Simulation summary

| crystal | case | functional | remark | result |
|---|---|---|---|---|
| the reaction Ru(C6H6)(chd)* → Ru(C6H6)* + chd* on Ru(10-15) precovered with 11.8 H per nm² | 1.69 nm² cell, chd: 1,3-cyclohexadiene | rev-vdW-DF2 | DFT didn't follow the whole path | d(Ru–C) at the transition state for the bond being cleaved 2.75 Å; TS imaginary mode frequency with a frozen slab (absolute value) 44 cm⁻¹; Bader charge on the adsorbate in the transition state (net) -0.41 e; ZPVE correction to the forward barrier height -0.03 eV |
| amorphous oxide with a metal composition of In:Ga:Zn = 1:4:1 | O atom (bonded to 3 Ga; 2.27 Å from the defect) at interstitial H (charge +1; as a hydroxyl; nearest metals Ga at 2.4 Å, Ga at 2.4 Å, Ga at 2.8 Å, Zn at 3.0 Å and Ga at 3.1 Å) | r2SCAN | not checked against measurements; a learned potential made the glass; without the cell's charged background, about 0.2 eV higher per unit of positive charge; with the core hole its sign may differ | O 1s BE shift (initial state only) vs. mean O BE of the defect-free film -0.57 eV; initial-state O 1s core-level binding energy shift relative to the same atom in the defect-free structure 0.18 eV |